DFT results

Crystal, Theory, Remark, Schottky barrier Φn [eV], Schottky barrier Φp [eV]
film of TiCo₂ on AlN(101̄0), r²SCAN with HSE06 band edges, this method failed its lab check, 2.86, 2.75
ScGa2 on 6H-SiC(0001), r²SCAN with HSE06 band edges, this method failed its lab check, 0.87, 2.04
film of α-FeSi₂ on InAs(110), r²SCAN with HSE06 band edges, this method failed a lab check: a barrier's change between two contacts on one III–V crystal; this method failed a lab check: a barrier's change between two nitrides or other such compounds on Si or Ge, -0.49, 0.74
"film of Ni₂Si on Si(111), with Ge segregated at the interface", r²SCAN with HSE06 band edges, this method failed its lab check, 0.30, 0.82
film of LaIr₅ on 3C-SiC(100), r²SCAN with HSE06 band edges, this method failed its lab check, 0.49, 1.73
film of Fe on GaP(100), r²SCAN with HSE06 band edges, this method failed a lab check: a barrier's change between two contacts on one III–V crystal; this method failed a lab check: a barrier's change between two nitrides or other such compounds on Si or Ge, 1.11, 1.12
film of Ni₂In on GaN(0001̄), r²SCAN with HSE06 band edges, this method failed its lab check, 1.93, 1.22
cubic RuS₂(100) contacted by hexagonal YSi₂(101̄0), r²SCAN+rVV10 with HSE06 band edges, this method failed a lab check: a barrier's change between two metals on one substrate, 0.00, 1.75